DFT results

## PtAgCuAl (space group Pmmm), +3.6% uniaxial strain along [001]
GGA-PBEsol results
density of states within about 0.2 eV of the Fermi level: 0.371 states/eV per atom

## ordered In0.5Ga0.5S (space group P-6m2)
DFT-LDA results
volume: 23 Å³ per atom

## SeTeZr (space group P3m1)
DFT-LDA results
density of states within about 0.2 eV of the Fermi level: 0.268 states/eV per atom
mean Fermi velocity: 4.258 10⁵ m/s
shear modulus (Hill average): 25.68 GPa
Young's modulus (Hill average): 62.58 GPa
elastic constant C11: 92.70 GPa
elastic constant C12: 20.41 GPa

## ordered Sn0.1Si0.4Ge0.5 (space group I-4), +1.6% [001] uniaxial strain, lateral dimensions fixed
GGA-PBEsol results
hole mass (harmonic mean over directions): 0.108 m_e
energy relative to the unstrained cell: 2.167 meV/atom
uniaxial stress, positive in tension: 1.972 GPa